DFT results

formula	symmetry	system	method	remark	result	expt.
AuAsTe	Cm	(010)-oriented surface, film 6.0 angstroms in thickness	DFT-PBEsol	-	mean NN distance 2.561 Å; separation of the film's two opposite outermost atomic planes 3.928 Å; minimum interatomic distance 2.470 Å	-
Nb4CrN5	I4/m	(001) surface, 8.6 Å film	DFT (r2SCAN)	-	electron work function 3.0 eV	-
Y3MnAl3Ge2	P-62m	-	DFT-PBEsol	-	lattice constant a 6.889 Å; c-axis lattice parameter 4.170 Å; D_calc 5.308 g/cc; mean NN distance 2.713 Å; mean Ge–neighbor distance (9 nearest neighbors) 2.871 Å	-
Zr2Ta2MoC5	C2/m	neutral V_C (next to 3 Mo and 3 Zr), 30-atom cell, chemical potentials of the pure elements	r2SCAN+SOC	doubtful: it includes the strain energy of another functional's geometry	energy of formation 0.0 eV	-
CsAuC2	P4/mmm	(110)-oriented surface, film 13.4 angstroms in thickness	hybrid DFT (HSE06)	-	surface energy σ 0.1 J/m²	-
SiC	P3m1	-	DFT (r2SCAN)	-	lattice constant a 3.077 Å; c-axis lattice parameter 12.59 Å	-
Pd10CdNi	C2/m	-	DFT (r2SCAN)	-	V/N 15 Å³/atom	-
ordered MoS0.5Te0.25Se1.25	Pm	-	SCAN+rVV10	-	V/N 21 Å³/atom	-
wurtz-stannite Cu2ZnSiS4	-	-	r2SCAN-L	-	calculated largest energy gap near the Fermi level 1.521 eV; calculated gap between the highest occupied and lowest unoccupied levels 1.521 eV	band gap = 3.04 eV (orthorhombic, wurtzite-derived)
Sc4IrNiCu2	R-3m	neutral Sc_Cu, 32-atom cell, chemical potentials of the pure elements	DFT-PBEsol	-	energy of formation 1.5 eV	-
AgNiO2	C2/m	(100)-oriented surface, film 15.6 angstroms in thickness	DFT (r2SCAN)	-	IP 5.4 eV	-
ordered Sn0.5Ge0.5	Pmma	(001)-oriented surface, d_slab = 12.3 Å, hydrogen termination	DFT (LDA)	-	IP 4.6 eV	-
Sr2As	I4/mmm	neutral As_i, 30 atoms per supercell	hybrid DFT (HSE06)	doubtful	net spin magnetization integrated over the cell 1 μB	-
Mo2Al	P-3m1	-	HSE12s	-	calculated bandgap 0.0 eV	-
Sc3AsTe	P2_1/m	(100)-oriented surface, film 19.2 angstroms in thickness	hybrid DFT (HSE06)	doubtful: it includes the strain energy of another functional's geometry	surface energy σ 1.0 J/m²	-
SrSnO3	Cmcm	(110) surface, 12.2 Å film	DFT-PBEsol	-	surface energy σ 1.1 J/m²	-
La2GaTe	R-3m	(11-20) surface, 8.6 Å film	hybrid DFT (HSE06)	-	electron work function 2.5 eV	-
ZrNb3CN3	P3m1	-	DFT-PBEsol	-	V/N 11 Å³/atom	-
Sc4AgZn2Al	R-3m	-	DFT (r2SCAN)	-	electronic density of states near the Fermi level (within about 0.4 eV) 0.698 states/eV per atom	-
Ca3Pt4Si2	C2/m	(010)-oriented surface, film 6.4 angstroms in thickness	r2SCAN+SOC	-	electronic density of states near the Fermi level (within about 0.2 eV) 0.464 states/eV per atom	-
MgSc2Pt2	P4/mbm	neutral Pt_i, 30 atoms per supercell	revTPSS	-	electronic density of states near the Fermi level (within about 0.4 eV) 0.634 states/eV per atom	-
Mo3SnS6Se2	P3m1	-	DFT (r2SCAN)	-	electronic density of states near the Fermi level (within about 0.4 eV) 0.057 states/eV per atom	-
YAuSi	Pnma	(001) surface, 15.4 Å film	DFT-PBEsol	-	electronic density of states near the Fermi level (within about 0.2 eV) 0.579 states/eV per atom	-
AlN	P4_2/mnm	Sc_Al, 1/32 substitution	hybrid DFT (HSE06)	-	calculated largest energy gap near the Fermi level 5.119 eV; calculated gap between the highest occupied and lowest unoccupied levels 5.119 eV	undoped AlN (2H, P63mc): band gap = 6.2 eV (direct)
Ti4NbMoSi2	Pm	-	PET-MAD-S 1.6 (machine-learned potential)	-	transverse sound velocity v_t of the polycrystalline aggregate 3.570 km s⁻¹; elastic-constant Debye temperature T_D 476.9 K	-
ZrGeO4	I41/a	Fe substituting for Ge, 1 in 8	DSH	-	calculated gap between the highest occupied and lowest unoccupied levels 2.305 eV; net spin magnetization integrated over the cell 4 μB; max. atomic spin moment m_s 3.849 μB	-
Sr2Cu	-	(110) thin film, thickness t ≈ 8 Å	hybrid DFT (HSE06)	-	calculated bandgap 0.0 eV	-
double perovskite La2ZnPtO6	-	S_O (site 3 of 3), 1/24 substitution	hybrid DFT (HSE06)	-	calculated largest energy gap near the Fermi level 3.055 eV; calculated gap between the highest occupied and lowest unoccupied levels 3.055 eV	-
Hf2TaSi2	P4/mbm	-	DFT-PBEsol	-	electronic density of states near the Fermi level (within about 0.2 eV) 0.375 states/eV per atom; VRH shear modulus G 119.4 GPa; Hill-averaged Young's modulus 291.9 GPa; elastic stiffness constant C11 354.7 GPa; elastic stiffness constant C12 88.56 GPa; elastic stiffness constant C13 114.8 GPa	-
MoAl5	C2/c	Fe_Al (next to 9 Al and 3 Mo), 1/30 substitution	hybrid DFT (HSE06)	-	electronic density of states near the Fermi level (within about 0.4 eV) 0.152 states/eV per atom; electron spin polarization in an energy window around E_F -4.81 %; net spin magnetization integrated over the cell 2.969 μB; max. atomic spin moment m_s 2.894 μB	-
CaZnO2	Pnma	(001) surface, 5.3 Å film	rigid-ion Morse (force field)	-	surface energy σ 1.3 J/m²	-
LaCuO3	Pbcm	-	SevenNet-0 (machine-learned potential)	without LO-TO splitting	maximum zone-center phonon frequency (no LO-TO splitting) 601 cm⁻¹	-